Formula; Symmetry; Case; Theory; Calculated band gap [eV]
YTiGe; P4/nmm, #129; -; HSE06; 0.00
PbSeS; P2/m, #10; (1,1) superlattice; rSCAN; 0.47